DFT results

Calculations on W substituting for Ga in chalcopyrite AgGaS2 in I-42d (1 in 10) with DFT-LDA (remark: doubtful: it includes the strain energy of another functional's geometry) yield a substitutional energy of 2.9 eV. Calculations on Li substituting for Zn in ZnTa2N4 in I41/amd (1 in 4) with r2SCAN+D3(BJ)-ATM yield a substitutional energy of 0.6 eV. With hybrid DFT (HSE06), we obtain for the P(Te) defect in Rb2ZnTe2 in Ibam, No. 72 (1 in 12) a substitutional energy of 2.3 eV. Calculations on the S(P) defect (site 2 of 5) in In5AlP5Sb in P3m1, No. 156 (1 in 15) with r2SCAN+D3(BJ) (remark: doubtful) yield a substitutional energy of 0.2 eV.